When the (010) surface of CoNiSi2 [Pmc21] (23.0 Å film) is calculated with DFT-r2SCAN, the DOS within ~0.2 eV of EF is 0.341 states/eV per atom. When a (110) film of Fe (~11 Å thick, outermost Fe replaced by Ir) is calculated with DFT (LDA) (remark: doubtful), the DOS within ~0.2 eV of EF is 1.628 states/eV per atom and the largest on-site spin moment is 0.000 μB. When L12 MnPt3 [Pm-3m] is calculated with DFT-PBEsol, the DOS within ~0.2 eV of EF is 0.804 states/eV per atom, the Fermi-surface average of vF is 4.111 10⁵ m/s, the spin polarisation in the vicinity of the Fermi level is 28.92 % and the largest on-site spin moment is 3.705 μB. Experimentally, it has an ordered moment of 3.6 μB (Cu3Au type, for Mn, 77 K, atomically ordered). We ran DFT-PBE on a (111)-oriented surface of fcc Zr (film thickness 7.7 Å) and found that its DOS within ~0.2 eV of EF is 1.789 states/eV per atom. We ran revPBE+D3 on orthorhombic InAu3 [Pmmn] and found that its DOS within ~0.2 eV of EF is 0.298 states/eV per atom. We ran DFT-PBE on a (100)-oriented surface of monoclinic Al4Cu3 [C2/m] (film thickness 17.4 Å) and found that its DOS within ~0.2 eV of EF is 0.350 states/eV per atom. We ran DFT-PBEsol on the (10-11) surface of LaAu2 [P6/mmm] (10.8 Å film) and found that its DOS within ~0.2 eV of EF is 0.786 states/eV per atom. When a (110)-oriented surface of Nb (film thickness 9.4 Å) is calculated with revPBE, the DOS within ~0.2 eV of EF is 1.356 states/eV per atom. We ran r²SCAN+rVV10 on monoclinic WNbS4 [Cm] and found that its DOS within ~0.2 eV of EF is 0.408 states/eV per atom. When hexagonal PbHgTi4C2 [P-6m2] is calculated with DFT-PBE, the DOS within ~0.2 eV of EF is 0.396 states/eV per atom. When a (010)-oriented surface of orthorhombic Sn4Cu [Ccce] (film thickness 6.0 Å) is calculated with DFT-r2SCAN, the DOS within ~0.2 eV of EF is 0.494 states/eV per atom. When a (100)-oriented surface of orthorhombic MoTiSi2 [Pmn2_1] (film thickness 7.9 Å) is calculated with DFT-r2SCAN, the DOS within ~0.2 eV of EF is 0.657 states/eV per atom. We ran DFT-PBE on a (001)-oriented surface of tetragonal NiLiO2 [I4_1/amd] (film thickness 4.2 Å) and found that its DOS within ~0.2 eV of EF is 0.618 states/eV per atom. We ran DFT-PBE on orthorhombic WTaSi4 [Cmmm] and found that its DOS within ~0.2 eV of EF is 0.232 states/eV per atom. We ran LDA (VWN) on the (0001) surface of Cu3Sn [P63/mmc] (8.6 Å film) and found that its DOS within ~0.2 eV of EF is 0.281 states/eV per atom. When a sheet of monoclinic VTiP2Te6 [C2] (1-layer-thick film) is calculated with rVV10, the DOS within ~0.2 eV of EF is 0.617 states/eV per atom, the spin polarisation in the vicinity of the Fermi level is 45.63 % and the largest on-site spin moment is 2.094 μB. When orthorhombic Nb2Ti3N5 [Immm] is calculated with r²SCAN+rVV10, the DOS within ~0.2 eV of EF is 0.433 states/eV per atom. We ran DFT (LDA) on a (110)-oriented surface of orthorhombic AlCuTi2 [Pmmm] (film thickness 4.6 Å) and found that its DOS within ~0.2 eV of EF is 1.387 states/eV per atom. When a (100)-oriented surface of tetragonal Ni2LuB2C [I4/mmm] (film thickness 5.2 Å) is calculated with DFT-r2SCAN, the DOS within ~0.2 eV of EF is 0.525 states/eV per atom. We ran DFT-PBE on a (0001) film of Ag (~7 Å thick, outermost Ag replaced by Au) and found that its DOS within ~0.2 eV of EF is 0.304 states/eV per atom. We ran DFT-r2SCAN on the (110) surface of fluorite-type LuH2 [Fm-3m] (8.8 Å film) and found that its DOS within ~0.2 eV of EF is 0.203 states/eV per atom. When a (100)-oriented surface of orthorhombic PtTiSi2 [Pmn2_1] (film thickness 8.0 Å) is calculated with RPBE, the DOS within ~0.2 eV of EF is 0.473 states/eV per atom. When a (001) film of TiSi2 (about 11 Å thick, with Hf for the outermost Ti) is calculated with DFT (LDA), the DOS within ~0.2 eV of EF is 0.466 states/eV per atom. We ran DFT (LDA) on a sheet of monoclinic SnZrS2Se2 [P2/m] (1-layer-thick film) (remark: doubtful) and found that its DOS within ~0.2 eV of EF is 0.189 states/eV per atom.